When MnRuIn2Sn2 in P4212, No. 90 is calculated with r²SCAN (remark: doubtful: it includes the strain energy of another functional's geometry), the energy of mixing from RuInSn and MnInSn in the P4/mbm structure is -44.77 meV/atom.